{"compound": "monoclinic Mn2Al2O7", "space_group": "C2/m, #12", "method": "r²SCAN+U", "bulk modulus B_0 [GPa]": 124}
{"compound": "rhombohedral Ge3TeSe2", "space_group": "R3m, #160", "method": "r²SCAN+D4", "ΔH_f [eV atom⁻¹]": -0.16}
{"compound": "Ca3U2Cl12", "space_group": "P-3", "method": "r²SCAN+rVV10", "modulus of rigidity [GPa]": 22, "Young's modulus E [GPa]": 56}
{"compound": "rhombohedral Ni2FeSbO6", "space_group": "R-3, #148", "method": "r²SCAN+U", "density [g/cc]": 6.16, "energy relative to competing phases [meV atom⁻¹]": 22}
{"compound": "hexagonal barium diiodide", "method": "r²SCAN+rVV10", "frequency of the softest optical mode at the Brillouin-zone center [cm^-1]": 37, "highest Γ-point phonon frequency without LO–TO splitting [cm^-1]": 112}
{"compound": "orthorhombic Hf4Nb2O13", "space_group": "Ima2, #46", "method": "HSE06", "calculated smallest direct gap [eV]": 3.56, "density [g/cc]": 9.17, "energy relative to competing phases [meV atom⁻¹]": 30}
{"compound": "monoclinic Rb5TlO4", "space_group": "P21/m, #11", "method": "r2SCAN", "total magnetic moment per atom [μB per atom]": 0.00}
{"compound": "monoclinic Ba3As2S8", "space_group": "C2, #5", "method": "HSE06, on r²SCAN's cells", "dE_g/d(ln V) (HSE06) [eV]": 3.12, "pressure coefficient of the HSE06 band gap [meV per GPa]": -96.0}
{"compound": "6H-caesium manganese fluoride", "method": "r2SCAN", "density [g/cc]": 4.82, "energy relative to competing phases [meV atom⁻¹]": -19, "cohesive energy E_c [eV atom⁻¹]": 4.29}
{"compound": "Ba2CuO2Br", "space_group": "R-3m", "method": "r2SCAN", "density [g/cc]": 4.77, "energy relative to competing phases [meV atom⁻¹]": -33, "cohesive energy E_c [eV atom⁻¹]": 4.76}
{"compound": "rhombohedral RbMnBr2Cl2", "space_group": "R-3, #148", "method": "PBE", "maximum on-site magnetic moment [μ_B]": 3.50, "saturation magnetic polarisation J_s [T]": 0.24, "energy of the lowest non-ferromagnetic order relative to the ferromagnetic state [meV per magnetic atom]": 17}
{"compound": "hexagonal KNbSe2", "space_group": "P63/mmc, #194", "system": "gap: HSE06, wavelength: 589, thickness: 500", "method": "r²SCAN+rVV10 with independent particles and HSE06's gap, at long wavelengths", "index of refraction n(λ → ∞) at the independent-particle level": 3.30, "long-wavelength birefringence in the independent-particle approximation": 0.808}